DFT results

A (001)-oriented film of ZnWO<sub>4</sub> (about 7 Å thick, with S for the outermost O) was studied in DFT (PBE), where its ionization potential equals 6.78 eV.
The (11-20) facet of ilmenite CdSnO<sub>3</sub> (R-3) (11.0 Å film) was studied in revPBE, where its ionization potential equals 6.44 eV.